Relaxed structures from a DFT study of interstitial H in amorphous In-Sb oxide (In:Sb = 5:1)

They can include metastable forms and reference structures, such as a clean host or a free molecule. Learned potentials proposed many of the starting structures, and made any amorphous part.

A periodic cell (HIn50O100Sb10, charge +1), relaxed in HSE06:
161
Lattice="12.8321 0 0 0 12.8321 0 0 0 12.8321" pbc="T T T"
O 3.158 0.963 0.123
O 8.83 5.515 0.181
O 8.761 9.944 0.355
In 4.7 12.393 0.396
O 5.598 5.298 0.629
Sb 12.376 12.142 0.56
In 2.946 9.701 0.685
O 6.128 10.653 0.685
O 11.672 10.296 0.76
In 5.294 3.11 1.037
O 0.948 3.446 1.02
In 10.445 6.66 1.326
O 12.624 7.261 1.414
O 8.403 12.572 1.429
O 5.808 1.049 1.575
In 11.668 2.846 1.585
O 6.697 7.846 1.586
In 2.065 1.762 1.744
In 0.982 5.537 1.732
In 4.7 7.005 1.739
In 7.374 5.541 1.766
O 3.564 11.344 1.819
O 0.984 12.711 1.781
Sb 8.061 1.643 1.857
In 9.724 10.809 2.036
O 7.139 3.408 2.07
O 2.982 5.998 2.115
O 3.661 3.027 2.22
O 11.504 4.889 2.168
O 1.409 10.001 2.205
O 11.209 12.353 2.176
O 9.786 2.306 2.366
O 10.451 8.681 2.509
In 12.509 8.979 2.535
In 6.348 9.87 2.589
O 4.152 8.912 2.703
O 8.995 6.222 2.914
Sb 2.08 11.682 3.041
O 12.813 1.985 3.151
O 5.643 5.717 3.34
O 2.974 0.549 3.365
O 8.275 10.118 3.398
In 3.648 4.537 3.535
In 5.099 0.728 3.574
O 7.526 1.185 3.684
In 10.341 4.837 3.909
O 5.824 11.59 3.875
In 11.706 0.304 4.049
O 1.478 5.02 3.977
In 9.177 8.21 4.094
O 0.551 11.803 4.283
O 5.974 8.725 4.44
O 0.114 8.684 4.647
Sb 4.142 9.33 4.629
O 2.854 10.735 4.581
In 7.778 12.1 4.607
O 5.269 2.514 4.688
In 0.631 3.178 4.724
O 9.985 12.019 4.726
O 10.683 6.752 4.808
O 9.322 3.405 5.019
O 2.572 2.782 5.06
O 11.783 4.115 5.311
In 6.141 6.012 5.307
O 2.997 8.049 5.403
O 10.493 9.316 5.541
In 7.397 2.582 5.583
O 4.083 4.951 5.578
In 2.213 6.165 5.629
O 7.913 7.43 5.614
O 11.606 1.508 5.77
In 0.786 10.338 5.829
Sb 11.791 7.782 5.991
O 7.17 0.581 6.171
O 8.175 10.72 6.167
Sb 4.066 2.787 6.264
O 7.405 4.755 6.369
In 6.808 9.169 6.355
O 4.767 9.82 6.446
Sb 10.592 3.086 6.526
O 0.318 6.406 6.455
Sb 10.099 11.042 6.453
O 4.062 0.887 6.748
O 12.021 11.394 6.66
In 8.933 6.169 7.024
O 5.543 7.142 7.014
H 4.614 6.868 7.132
O 5.754 2.929 7.207
O 2.168 10.551 7.295
O 8.919 2.493 7.424
O 10.539 7.392 7.44
O 12.719 8.782 7.431
O 10.379 4.758 7.518
O 10.053 12.711 7.51
O 1.24 0.977 7.562
In 5.916 0.389 7.743
In 12.08 0.44 7.713
O 2.9 6.698 7.698
O 2.996 3.393 7.784
In 3.375 8.947 7.835
In 2.749 12.443 7.889
O 11.889 2.759 7.991
O 9.892 10.165 8.237
In 0.885 6.956 8.448
O 7.269 8.982 8.356
In 7.072 4.01 8.527
O 4.638 11.918 8.666
In 8.779 0.821 8.78
In 1.13 2.674 8.751
O 7.516 11.87 8.796
O 8 6.072 8.874
In 3.332 5.021 8.982
In 11.138 8.613 9.001
O 1.077 4.84 9.104
In 6.274 7.281 9.133
O 6.878 1.678 9.151
O 5.413 5.252 9.184
In 11.571 4.675 9.292
Sb 8.292 10.23 9.445
O 1.938 8.545 9.465
O 4.625 8.664 9.57
O 12.316 0.447 9.819
O 12.137 6.819 9.799
O 2.086 11.947 9.828
O 9.294 8.622 10.235
O 9.7 1.764 10.384
In 5.061 10.938 10.352
O 2.156 2.415 10.563
O 12.372 3.108 10.554
O 10.079 4.978 10.631
In 1.189 10.254 10.59
O 7.328 3.895 10.682
O 12.09 9.444 10.679
O 9.202 11.265 10.812
O 3.509 5.739 10.939
O 6.85 10.004 10.865
In 8.935 6.612 11.003
In 3.266 7.768 11.026
Sb 11.425 1.413 11.204
In 6.487 1.872 11.154
O 6.807 7.033 11.233
In 1.916 0.451 11.391
In 5.577 5.074 11.367
O 6.092 12.673 11.577
In 1.159 3.816 11.719
O 4.99 3.075 11.849
In 9.103 3.603 11.84
In 12.701 7.439 11.883
In 10.387 9.764 11.904
O 3.731 10.904 11.888
O 1.662 8.668 12.111
O 10.904 12.584 12.22
O 10.619 7.579 12.296
O 0.963 11.489 12.265
O 0.845 5.694 12.378
In 7.793 11.69 12.43
O 0.132 1.155 12.535
In 6.51 8.719 12.532
O 10.796 2.666 12.593
O 7.923 2.022 12.743
O 4.37 8.213 12.783

A periodic cell (HIn50O100Sb10, charge +1), relaxed in r2SCAN:
161
Lattice="12.8321 0 0 0 12.8321 0 0 0 12.8321" pbc="T T T"
O 3.117 0.978 0.167
O 8.786 5.484 0.173
O 8.778 9.928 0.412
In 4.634 12.367 0.407
Sb 12.349 12.202 0.536
O 5.434 5.278 0.712
O 6.082 10.538 0.676
In 2.972 9.62 0.792
O 11.652 10.348 0.784
O 0.89 3.516 0.932
In 5.184 3.08 1.141
In 10.38 6.65 1.318
O 12.486 7.252 1.328
O 8.351 12.56 1.438
In 11.666 2.858 1.603
O 6.649 7.689 1.558
O 5.708 1.014 1.662
In 1.966 1.816 1.739
In 0.907 5.548 1.669
In 7.305 5.545 1.706
O 0.929 12.734 1.81
Sb 8.026 1.638 1.879
In 4.466 6.96 1.855
O 3.532 11.39 1.883
In 9.738 10.882 2.038
O 11.153 12.494 2.133
O 3.441 3.257 2.165
O 7.053 3.404 2.166
O 11.447 4.891 2.163
O 1.396 10.013 2.208
O 9.72 2.402 2.446
O 2.402 6.91 2.373
In 12.485 8.997 2.414
O 10.417 8.732 2.49
In 6.456 9.645 2.503
O 4.302 9.035 2.666
O 8.911 6.215 2.897
Sb 2.012 11.702 3.06
O 0.02 2.038 3.172
O 2.878 0.598 3.43
O 8.264 10.186 3.401
O 5.073 5.758 3.473
In 4.987 0.558 3.628
O 7.484 1.044 3.688
O 1.486 4.927 3.801
In 3.59 4.249 3.919
In 10.199 4.775 3.858
In 11.717 0.332 4.041
O 5.637 11.34 3.958
In 9.23 8.246 4.107
O 0.467 11.746 4.296
In 1.808 6.957 4.489
O 0.289 8.57 4.522
O 6.059 8.6 4.474
Sb 4.378 9.651 4.588
O 2.78 10.739 4.603
In 7.786 11.954 4.611
O 5.18 2.401 4.665
O 10.739 6.743 4.676
O 10.03 12.014 4.733
In 0.603 3.236 4.818
O 9.177 3.421 5.112
O 2.541 2.776 5.268
O 11.668 4.119 5.272
O 3.419 8.037 5.277
In 5.458 6.458 5.408
In 7.375 2.371 5.45
O 10.7 9.371 5.462
O 8.161 7.669 5.721
O 11.614 1.53 5.775
O 4.181 4.728 5.907
O 7.149 5.232 5.941
Sb 11.816 7.728 5.93
In 0.851 10.31 5.887
O 7.152 0.423 6.15
O 0.473 6.455 6.161
O 8.278 10.682 6.212
Sb 4.179 2.752 6.41
H 6.626 4.53 6.387
O 4.928 10.11 6.413
In 6.868 9.147 6.458
Sb 10.191 11.042 6.479
Sb 10.545 3.082 6.559
O 12.111 11.399 6.747
O 4.221 0.828 6.822
O 6.08 3.077 7.037
In 8.878 6.206 6.971
O 5.52 7.544 7.16
O 12.78 8.756 7.344
O 2.315 10.396 7.314
O 10.603 7.344 7.406
O 1.322 0.931 7.526
O 8.861 2.495 7.508
O 10.305 4.763 7.508
O 10.104 12.743 7.525
In 12.139 0.466 7.734
In 3.656 8.761 7.719
In 6.013 0.135 7.805
O 2.958 6.768 7.779
In 2.814 12.338 7.904
O 11.894 2.773 7.997
O 3.291 3.12 8.087
In 0.976 6.925 8.271
O 9.976 10.153 8.26
O 7.314 8.954 8.472
In 1.221 2.627 8.747
In 7.217 3.842 8.71
O 4.667 11.78 8.743
In 3.415 5.048 8.795
O 7.998 5.939 8.829
O 7.598 11.842 8.812
In 8.82 0.787 8.855
O 1.117 4.768 8.945
In 11.219 8.576 8.978
In 6.246 7.182 9.101
O 6.846 1.614 9.189
O 5.478 5.129 9.194
In 11.603 4.684 9.269
O 1.892 8.505 9.518
Sb 8.349 10.185 9.49
O 12.217 6.775 9.709
O 4.628 8.615 9.725
O 12.455 0.572 9.843
O 2.119 11.929 9.838
O 9.352 8.578 10.229
O 9.739 1.829 10.379
In 4.98 10.724 10.408
O 2.184 2.39 10.59
O 12.406 3.207 10.62
O 10.062 4.94 10.602
In 1.26 10.212 10.628
O 12.102 9.408 10.709
O 7.289 3.825 10.812
O 9.236 11.254 10.843
O 3.442 5.588 10.887
O 6.889 9.987 10.941
In 8.937 6.587 10.987
In 3.122 7.633 11.033
Sb 11.475 1.502 11.218
In 6.411 1.81 11.219
O 6.791 6.927 11.216
In 1.896 0.458 11.389
In 5.483 5.012 11.396
In 1.321 3.936 11.636
O 6.043 12.624 11.625
In 12.686 7.461 11.829
O 4.929 3.025 11.936
In 9.092 3.594 11.877
In 10.386 9.724 11.928
O 3.669 10.838 11.967
O 1.633 8.681 12.196
O 0.923 11.53 12.238
O 10.905 12.633 12.156
O 1.001 5.809 12.328
O 10.573 7.533 12.261
In 7.729 11.592 12.444
In 6.365 8.58 12.48
O 0.129 1.214 12.609
O 10.747 2.652 12.648
O 7.879 2.017 12.792
O 4.287 8.051 12.81

A periodic cell (HIn50O100Sb10, charge +1), relaxed in HSE06:
161
Lattice="12.8321 0 0 0 12.8321 0 0 0 12.8321" pbc="T T T"
O 3.111 0.96 0.142
O 8.802 5.48 0.164
O 8.795 9.925 0.411
In 4.641 12.368 0.397
Sb 12.351 12.189 0.539
O 5.456 5.289 0.722
O 6.101 10.525 0.682
In 2.965 9.629 0.769
O 11.662 10.34 0.758
O 0.871 3.476 0.987
In 5.202 3.095 1.148
In 10.395 6.632 1.319
O 12.481 7.235 1.354
O 8.345 12.562 1.421
In 11.621 2.838 1.644
O 6.646 7.688 1.553
O 5.709 1.019 1.663
In 1.996 1.792 1.731
In 0.905 5.54 1.669
In 7.332 5.547 1.687
O 3.517 11.384 1.849
O 0.934 12.734 1.797
Sb 8.008 1.621 1.875
In 4.47 6.975 1.857
In 9.734 10.881 2.024
O 3.463 3.231 2.178
O 7.062 3.402 2.158
O 11.426 4.867 2.184
O 1.391 10.019 2.189
O 11.183 12.434 2.16
O 9.706 2.323 2.439
O 2.399 6.905 2.356
In 12.487 9 2.394
O 10.431 8.767 2.505
In 6.46 9.637 2.508
O 4.316 9.043 2.674
O 8.931 6.224 2.881
Sb 2.018 11.695 3.045
O 12.816 2.02 3.199
O 2.897 0.578 3.403
O 8.263 10.199 3.393
O 5.015 5.782 3.486
In 5.002 0.557 3.624
O 7.477 1.03 3.688
O 1.495 4.942 3.79
In 3.582 4.248 3.916
In 10.216 4.827 3.902
O 5.631 11.339 3.961
In 11.714 0.313 4.065
In 9.259 8.282 4.12
O 0.498 11.764 4.296
In 1.81 6.99 4.459
O 0.291 8.599 4.519
O 6.065 8.605 4.479
Sb 4.39 9.651 4.584
O 2.793 10.726 4.568
In 7.789 11.947 4.623
O 5.183 2.367 4.693
O 10.774 6.778 4.663
In 0.617 3.256 4.781
O 10.025 12.015 4.765
O 9.185 3.438 5.104
O 2.541 2.792 5.282
O 11.684 4.101 5.275
O 3.422 8.043 5.261
In 5.436 6.458 5.412
In 7.405 2.34 5.47
O 10.711 9.381 5.486
O 8.211 7.702 5.732
O 11.562 1.508 5.793
O 4.198 4.715 5.883
O 7.159 5.292 5.916
Sb 11.835 7.753 5.926
In 0.852 10.335 5.885
O 0.495 6.499 6.138
O 7.127 0.406 6.155
O 8.284 10.676 6.213
H 6.675 4.553 6.333
Sb 4.193 2.771 6.413
O 4.935 10.093 6.404
Sb 10.55 3.073 6.548
In 6.878 9.138 6.458
Sb 10.19 11.043 6.496
O 12.107 11.414 6.736
O 4.219 0.874 6.893
O 6.107 3.113 7.016
In 8.883 6.217 6.974
O 5.526 7.545 7.156
O 12.779 8.767 7.347
O 2.335 10.418 7.282
O 10.636 7.321 7.391
O 8.886 2.456 7.467
O 10.287 4.747 7.494
O 1.312 0.931 7.576
O 10.105 12.706 7.567
In 12.126 0.477 7.746
In 3.661 8.769 7.7
In 6.013 0.146 7.828
O 2.961 6.785 7.804
In 2.808 12.345 7.929
O 11.902 2.784 7.977
O 3.3 3.177 8.076
In 0.978 6.94 8.259
O 9.965 10.128 8.258
O 7.312 8.965 8.478
In 1.243 2.667 8.714
In 7.167 3.865 8.72
In 8.819 0.799 8.847
In 3.399 5.078 8.841
O 7.976 5.932 8.804
O 4.662 11.808 8.766
O 7.607 11.845 8.838
O 1.096 4.779 8.908
In 11.208 8.558 8.971
In 6.247 7.189 9.096
O 6.849 1.628 9.193
In 11.593 4.682 9.245
O 5.466 5.146 9.214
O 1.889 8.525 9.514
Sb 8.356 10.181 9.495
O 12.226 6.769 9.695
O 4.634 8.641 9.698
O 12.354 0.517 9.847
O 2.085 11.916 9.842
O 9.349 8.559 10.225
O 9.703 1.803 10.411
In 4.997 10.723 10.4
O 2.117 2.39 10.591
O 12.341 3.177 10.595
O 10.052 4.947 10.579
In 1.221 10.204 10.622
O 12.09 9.379 10.7
O 7.295 3.835 10.809
O 3.482 5.67 10.892
O 6.89 9.984 10.942
O 9.243 11.214 10.857
In 8.936 6.583 10.996
In 3.149 7.69 11.008
Sb 11.442 1.472 11.225
In 6.436 1.819 11.229
O 6.799 6.942 11.213
In 1.881 0.445 11.379
In 5.482 5.025 11.408
O 6.069 12.639 11.648
In 1.173 3.828 11.705
In 12.694 7.426 11.81
In 9.107 3.59 11.862
In 10.389 9.694 11.93
O 4.962 3.035 11.95
O 3.7 10.835 11.959
O 1.629 8.661 12.183
O 0.91 11.52 12.233
O 10.886 12.645 12.209
O 0.922 5.73 12.339
O 10.592 7.515 12.268
In 7.734 11.574 12.445
In 6.359 8.583 12.486
O 0.126 1.193 12.568
O 10.768 2.665 12.649
O 7.881 2.039 12.803
O 4.286 8.072 12.815

A periodic cell (HIn50O100Sb10, charge +1), relaxed in r2SCAN:
161
Lattice="12.8321 0 0 0 12.8321 0 0 0 12.8321" pbc="T T T"
O 3.033 0.957 0.029
O 8.766 5.515 0.178
O 8.765 9.997 0.394
In 4.569 12.413 0.353
Sb 12.353 12.201 0.55
O 5.578 5.26 0.633
O 6.037 10.578 0.622
In 3.012 9.653 0.846
O 11.662 10.345 0.799
O 0.961 3.578 0.9
In 5.289 3.079 1.052
In 10.373 6.668 1.339
O 12.532 7.24 1.428
O 8.371 12.562 1.404
In 11.697 2.85 1.522
O 6.739 7.8 1.46
O 5.708 0.999 1.561
In 2.001 1.809 1.663
In 7.351 5.509 1.796
In 0.924 5.552 1.798
O 0.935 12.738 1.811
Sb 8.088 1.63 1.85
In 4.741 6.996 1.851
O 3.519 11.418 1.855
In 9.773 10.87 2.036
O 7.132 3.369 2.134
O 2.953 6.043 2.064
O 11.16 12.493 2.137
O 3.594 3.075 2.158
O 11.489 4.877 2.15
O 1.41 10.014 2.311
O 9.802 2.309 2.419
In 6.551 9.743 2.44
O 10.45 8.722 2.531
O 4.259 9.003 2.6
In 12.521 8.972 2.57
O 8.983 6.223 2.929
O 0.031 2.067 3.113
Sb 2.024 11.748 3.081
O 2.92 0.628 3.37
O 5.656 5.726 3.368
O 8.326 10.213 3.421
In 3.613 4.537 3.536
In 5.043 0.679 3.557
O 7.454 1.084 3.642
In 10.318 4.815 3.893
O 5.656 11.4 3.856
In 11.715 0.374 4.026
O 1.434 5.12 3.962
In 9.245 8.219 4.139
O 6.101 8.711 4.341
O 0.496 11.818 4.334
Sb 4.409 9.71 4.477
O 5.255 2.535 4.624
O 2.847 10.841 4.616
In 7.794 12.047 4.613
In 0.618 3.26 4.732
O 0.231 8.601 4.696
O 10.045 12.043 4.744
O 10.745 6.744 4.788
O 2.577 2.848 4.955
O 9.288 3.41 5.039
O 11.748 4.147 5.331
O 3.315 8.202 5.253
In 5.972 6.141 5.412
In 7.35 2.609 5.531
In 2.242 6.392 5.537
O 10.601 9.328 5.543
O 4.034 5.049 5.556
O 7.989 7.404 5.594
O 11.667 1.54 5.777
In 0.875 10.299 5.857
Sb 11.839 7.735 6.036
O 7.189 0.579 6.116
Sb 4.03 2.708 6.209
O 8.258 10.707 6.179
In 6.897 9.125 6.337
O 5.005 10.159 6.309
O 7.296 4.775 6.39
O 0.362 6.374 6.492
Sb 10.182 11.05 6.471
O 4.044 0.784 6.568
Sb 10.587 3.076 6.553
O 12.114 11.352 6.753
In 8.928 6.138 7.008
O 5.566 7.459 7.009
O 5.708 2.833 7.2
In 3.755 8.739 7.344
O 2.314 10.317 7.321
O 8.893 2.493 7.432
O 1.314 0.915 7.532
O 10.529 7.396 7.454
O 12.764 8.751 7.516
O 10.134 12.745 7.531
O 10.378 4.746 7.554
O 2.843 6.769 7.638
In 5.924 0.427 7.688
In 12.156 0.426 7.746
O 2.963 3.365 7.704
In 2.774 12.296 7.838
O 11.91 2.747 8.032
O 9.928 10.2 8.27
O 7.288 8.995 8.378
In 7.076 3.97 8.501
In 0.945 7.024 8.537
In 1.147 2.659 8.716
O 7.514 11.898 8.737
In 8.798 0.809 8.792
In 3.335 5.054 8.836
O 4.63 12.134 8.756
O 8.005 6.054 8.872
In 6.248 7.248 9.015
In 11.144 8.627 9.031
O 6.905 1.698 9.14
O 5.375 5.256 9.148
O 1.137 4.852 9.159
In 11.577 4.705 9.338
O 4.542 8.85 9.385
Sb 8.268 10.26 9.437
H 3.636 8.564 9.726
O 12.116 6.818 9.829
O 2.124 11.795 9.799
O 12.551 0.626 9.891
O 2.091 8.202 9.953
O 9.772 1.834 10.314
O 9.287 8.671 10.263
In 4.943 10.954 10.329
O 2.203 2.388 10.482
O 12.414 3.243 10.673
O 7.282 3.887 10.661
O 10.056 5.02 10.659
O 12.138 9.434 10.742
O 6.777 10.025 10.839
In 1.411 10.114 10.792
O 9.141 11.332 10.808
O 3.391 5.307 10.984
In 8.876 6.649 10.985
In 6.437 1.827 11.133
O 6.699 7.004 11.135
In 1.79 0.459 11.239
Sb 11.457 1.521 11.228
In 5.546 5.01 11.353
In 1.409 3.972 11.59
O 5.995 12.646 11.569
In 2.707 7.111 11.721
In 9.038 3.637 11.827
O 4.957 3.013 11.863
In 12.543 7.541 11.928
In 10.371 9.867 11.899
O 3.64 10.768 11.909
O 10.923 12.597 12.122
O 0.912 11.576 12.217
O 1.016 5.912 12.305
O 10.493 7.63 12.33
In 6.298 8.651 12.4
In 7.69 11.646 12.43
O 1.502 8.704 12.495
O 10.675 2.669 12.62
O 0.064 1.257 12.679
O 7.869 2.03 12.738
O 4.256 8.022 12.803

A periodic cell (HIn50O100Sb10, charge +1), relaxed in HSE06:
161
Lattice="12.8321 0 0 0 12.8321 0 0 0 12.8321" pbc="T T T"
O 8.762 5.51 0.177
In 4.553 12.414 0.337
O 8.761 9.972 0.406
Sb 12.326 12.22 0.548
O 5.599 5.252 0.627
O 6.042 10.554 0.626
O 11.639 10.367 0.765
O 0.965 3.585 0.905
In 3.017 9.641 0.855
In 5.297 3.082 1.054
In 10.39 6.641 1.345
O 8.366 12.556 1.375
O 5.688 0.995 1.543
In 11.675 2.854 1.539
O 12.545 7.22 1.452
O 6.731 7.8 1.455
In 2.018 1.809 1.626
Sb 8.085 1.61 1.833
In 7.365 5.496 1.802
In 0.957 5.552 1.792
O 3.501 11.417 1.829
O 0.93 12.748 1.791
In 4.758 6.99 1.855
In 9.772 10.86 2.019
O 7.141 3.347 2.112
O 2.978 6.042 2.08
O 3.598 3.088 2.153
O 11.474 4.865 2.174
O 11.175 12.449 2.169
O 1.392 10.035 2.299
O 9.798 2.24 2.393
In 6.564 9.733 2.441
O 10.474 8.744 2.545
O 4.26 9.001 2.604
In 12.532 8.963 2.569
O 9.005 6.23 2.921
O 0.003 2.07 3.126
Sb 2.022 11.764 3.057
O 2.936 0.631 3.332
O 5.709 5.729 3.354
O 8.334 10.223 3.416
In 5.062 0.664 3.531
In 3.623 4.536 3.538
O 7.446 1.055 3.616
O 5.651 11.393 3.845
In 10.344 4.858 3.932
O 1.446 5.127 3.943
In 11.708 0.371 4.043
In 9.274 8.234 4.148
O 6.102 8.728 4.338
O 0.524 11.861 4.331
Sb 4.417 9.727 4.464
O 2.858 10.851 4.572
In 7.813 12.047 4.62
O 5.248 2.485 4.656
In 0.643 3.292 4.681
O 0.21 8.661 4.709
O 10.786 6.779 4.778
O 10.044 12.054 4.794
O 2.589 2.872 5.004
O 9.3 3.433 5.036
O 3.311 8.241 5.245
O 11.77 4.122 5.335
In 5.982 6.151 5.4
O 4.029 5.152 5.493
In 2.266 6.424 5.523
In 7.368 2.602 5.567
O 8.013 7.414 5.592
O 10.591 9.332 5.58
O 11.62 1.512 5.801
In 0.881 10.346 5.836
Sb 11.85 7.767 6.044
O 7.153 0.57 6.105
Sb 4.038 2.639 6.234
O 8.263 10.71 6.186
In 6.905 9.126 6.332
O 5.014 10.157 6.291
O 7.293 4.781 6.393
Sb 10.598 3.065 6.54
O 0.39 6.423 6.458
Sb 10.183 11.052 6.501
O 4.048 0.757 6.64
O 12.112 11.361 6.751
In 8.923 6.138 7.019
O 5.582 7.469 6.998
O 5.713 2.847 7.192
In 3.763 8.755 7.32
O 2.319 10.334 7.286
O 8.919 2.448 7.386
O 10.547 7.367 7.446
O 10.358 4.724 7.541
O 12.748 8.748 7.543
O 1.317 0.904 7.585
O 2.844 6.793 7.64
O 10.152 12.704 7.606
In 5.951 0.369 7.715
O 3.005 3.367 7.71
In 12.157 0.434 7.765
In 2.769 12.279 7.887
O 11.927 2.764 8.017
O 9.918 10.167 8.277
O 7.279 9.013 8.383
In 7.019 4.007 8.503
In 0.945 7.03 8.526
In 1.163 2.688 8.692
In 8.811 0.834 8.8
In 3.329 5.076 8.828
O 7.554 11.9 8.768
O 4.64 12.089 8.769
O 7.977 6.061 8.857
In 6.241 7.265 9.009
In 11.133 8.595 9.036
O 6.903 1.683 9.138
O 1.158 4.857 9.128
O 5.358 5.282 9.152
In 11.546 4.7 9.326
O 4.517 8.847 9.365
Sb 8.277 10.246 9.45
H 3.616 8.566 9.702
O 12.123 6.789 9.817
O 2.103 11.779 9.823
O 12.52 0.648 9.914
O 2.071 8.203 9.966
O 9.772 1.853 10.324
O 9.281 8.636 10.264
In 4.945 10.931 10.35
O 2.154 2.396 10.485
O 7.262 3.885 10.645
O 10.01 5.021 10.625
O 12.39 3.275 10.671
O 12.124 9.392 10.749
O 6.774 10.007 10.838
In 1.383 10.108 10.816
O 9.149 11.273 10.841
O 3.397 5.323 10.976
In 8.85 6.638 10.994
In 6.443 1.814 11.133
O 6.689 7.009 11.128
In 1.743 0.465 11.225
Sb 11.449 1.554 11.246
In 5.533 5.001 11.356
In 1.375 3.975 11.587
O 6.003 12.635 11.581
In 2.711 7.119 11.708
In 9.023 3.64 11.816
O 4.979 3.002 11.872
In 12.552 7.522 11.916
In 10.359 9.806 11.915
O 3.648 10.755 11.92
O 0.854 11.597 12.192
O 10.896 12.672 12.156
O 1.03 5.915 12.3
O 10.515 7.596 12.344
In 6.283 8.639 12.406
In 7.683 11.611 12.435
O 1.504 8.7 12.501
O 10.688 2.733 12.614
O 0.05 1.278 12.686
O 7.872 2.031 12.73
O 3.013 0.941 12.829
O 4.247 8.011 12.81

A periodic cell (HIn50O100Sb10, charge -1), relaxed in r2SCAN:
161
Lattice="12.8321 0 0 0 12.8321 0 0 0 12.8321" pbc="T T T"
O 3.107 0.963 0.099
O 8.786 5.467 0.214
O 8.727 9.896 0.386
In 4.638 12.383 0.364
Sb 12.36 12.153 0.553
O 5.622 5.251 0.674
O 6.078 10.597 0.673
In 3.021 9.638 0.782
O 11.653 10.292 0.752
O 0.981 3.515 0.929
In 5.3 3.093 1.135
O 12.501 7.21 1.237
In 10.395 6.598 1.264
O 8.399 12.5 1.43
O 5.761 0.992 1.599
In 11.726 2.858 1.572
O 6.764 7.791 1.563
In 2.048 1.815 1.722
In 1.021 5.569 1.667
In 4.752 6.97 1.824
O 0.95 12.75 1.785
Sb 8.113 1.576 1.885
In 7.367 5.492 1.859
O 3.537 11.388 1.852
In 9.763 10.788 2.034
O 7.187 3.343 2.163
O 11.477 4.875 2.166
O 3.038 5.97 2.189
O 1.371 10.051 2.199
O 11.201 12.356 2.178
O 3.638 3.061 2.282
O 9.863 2.176 2.441
O 10.473 8.69 2.521
In 12.555 8.882 2.481
In 6.452 9.758 2.516
O 4.22 8.969 2.655
O 9.014 6.217 2.929
H 1.305 7.515 2.961
Sb 2.018 11.726 3.051
O 0.027 2.029 3.152
O 2.919 0.592 3.388
O 5.666 5.73 3.435
O 8.301 10.159 3.421
In 5.034 0.63 3.577
O 7.519 1.046 3.679
In 3.588 4.526 3.702
In 10.364 4.851 3.936
O 1.382 4.995 3.852
O 5.649 11.394 3.932
In 11.673 0.366 4.028
In 9.182 8.184 4.088
O 0.511 11.857 4.329
O 6.066 8.715 4.402
Sb 4.335 9.614 4.578
O 2.804 10.79 4.595
In 7.763 12.002 4.636
O 5.324 2.392 4.664
In 1.639 6.994 4.656
O 0.138 8.77 4.728
In 0.641 3.215 4.772
O 10.75 6.795 4.769
O 10 12.044 4.765
O 9.314 3.404 5.042
O 2.591 2.81 5.051
O 3.252 8.142 5.328
O 11.779 4.145 5.361
In 5.975 6.053 5.5
O 10.494 9.355 5.537
In 7.392 2.539 5.562
O 7.98 7.379 5.601
O 4.29 4.713 5.697
O 11.647 1.53 5.781
In 0.866 10.406 5.903
Sb 11.73 7.851 6.051
O 7.255 0.519 6.182
Sb 4.124 2.732 6.249
O 8.208 10.678 6.215
O 0.358 6.534 6.283
In 6.853 9.075 6.389
O 4.91 10.047 6.412
O 7.36 4.736 6.452
Sb 10.125 11.071 6.494
O 4.088 0.777 6.635
Sb 10.598 3.076 6.566
O 12.06 11.389 6.736
In 8.911 6.122 7.04
O 5.574 7.408 7.06
O 5.832 2.734 7.223
O 2.308 10.367 7.342
O 1.304 0.903 7.532
O 8.916 2.497 7.473
O 10.472 7.413 7.468
O 12.687 8.802 7.507
O 10.104 12.758 7.545
O 10.408 4.757 7.553
In 3.656 8.663 7.587
In 5.954 0.409 7.745
O 2.887 6.724 7.75
In 12.136 0.438 7.763
O 3.116 3.23 7.855
In 2.822 12.328 7.864
O 11.914 2.723 8.033
O 9.945 10.2 8.282
In 0.931 6.945 8.357
O 7.291 8.999 8.416
In 7.118 3.922 8.545
In 1.207 2.636 8.714
In 8.812 0.811 8.846
In 3.404 5.038 8.798
O 7.554 11.893 8.791
O 4.68 12.025 8.775
O 8.037 6.061 8.923
O 1.107 4.785 9.06
In 6.25 7.24 9.08
In 11.154 8.598 9.053
O 6.926 1.671 9.223
O 5.462 5.182 9.154
In 11.618 4.662 9.334
Sb 8.303 10.247 9.462
O 1.859 8.432 9.607
O 4.598 8.645 9.613
O 12.154 6.776 9.751
O 2.112 11.89 9.809
O 12.465 0.532 9.885
O 9.292 8.637 10.246
In 4.96 10.771 10.311
O 9.768 1.825 10.376
O 2.22 2.384 10.53
O 12.438 3.175 10.645
In 1.282 10.185 10.646
O 7.308 3.872 10.728
O 10.093 4.952 10.66
O 12.107 9.41 10.75
O 9.211 11.285 10.844
O 3.489 5.586 10.889
O 6.847 10.027 10.895
In 8.912 6.588 10.958
In 3.179 7.635 11.063
Sb 11.477 1.49 11.246
In 6.444 1.84 11.21
O 6.777 6.982 11.209
In 1.861 0.454 11.336
In 5.553 5.034 11.38
In 1.381 3.946 11.6
O 6.057 12.654 11.601
In 12.693 7.461 11.834
O 4.961 3.047 11.933
In 9.074 3.6 11.867
In 10.358 9.728 11.924
O 3.688 10.832 11.915
O 10.541 7.536 12.231
O 0.929 11.524 12.227
O 10.897 12.628 12.204
O 1.036 5.809 12.305
O 1.679 8.666 12.251
In 7.737 11.639 12.431
In 6.473 8.651 12.487
O 0.122 1.202 12.62
O 10.754 2.685 12.643
O 7.928 1.981 12.779
O 4.381 8.092 12.787
